## melt-quenched amorphous InGaZnO₄ (quench rate 270 K/ps), Zn atom (bonded to 5 O at 1.97 to 2.26 Å), defect-free, quenched sample 8
r2SCAN with semicore states results
remark: such values missed their lab check; a learned potential made the glass
⁶⁷Zn quadrupolar coupling constant C_Q: 20.1 MHz